Computed values

1. LiCsSe (space group P4₂/mmc): mBEEF heat of formation -0.81 eV atom⁻¹
2. K2Na2SnO4 (space group C2/m): DFT-PBEsol heat of formation -1.49 eV atom⁻¹
3. ordered Cd₀.₂₅Hg₀.₇₅Te (space group Pmm2): SCAN heat of formation -0.24 eV atom⁻¹
4. GaRhHfMg (space group F4̄3m): SevenNet-l3i5 (machine-learned potential) heat of formation -0.54 eV atom⁻¹
5. SnZr₂N (space group P6₃/mmc): DFT-PBEsol heat of formation -1.28 eV atom⁻¹
6. Zn₄Mg₂Se₃Te₃ (space group P3m1): PET-OMAD-S (machine-learned potential) heat of formation -0.66 eV atom⁻¹
7. LaBaH₅ (space group C2/c): DFT (LDA) (remark: doubtful: it includes the strain energy of another functional's geometry) heat of formation -0.57 eV atom⁻¹
8. Al₃Nb₂Hf₂ (space group P6/mmm): BLYP heat of formation -0.20 eV atom⁻¹
9. ordered Ta₀.₅Nb₀.₅S₀.₅Se₁.₅ (space group P3m1): r²SCAN+SOC (remark: doubtful: it includes the strain energy of another functional's geometry) heat of formation -1.02 eV atom⁻¹
10. Hf2ZrTiN2 (space group Amm2): DFT-PBEsol heat of formation -1.36 eV atom⁻¹
11. Zn₂BeCdS₄ (space group P3m1): DFT-r2SCAN heat of formation -0.94 eV atom⁻¹
12. W₂ZnSrO₈ (space group I4̄): DFT (LDA) (remark: doubtful: it includes the strain energy of another functional's geometry) heat of formation -2.46 eV atom⁻¹
13. AlTaZrC (space group Cm): PET-MAD-S 1.6 (machine-learned potential) heat of formation -0.65 eV atom⁻¹
14. PtSnS₂Se₂ (space group C2): DFT-PBEsol heat of formation -0.18 eV atom⁻¹
15. PtErP (space group F4̄3m): DFT-r2SCAN (remark: doubtful: the run may have ended in a false, metastable or unconverged electronic or spin state) heat of formation -0.90 eV atom⁻¹
16. Ti₂GeAsTe₂ (space group P4̄m2): HSE06+D3(BJ) heat of formation -0.75 eV atom⁻¹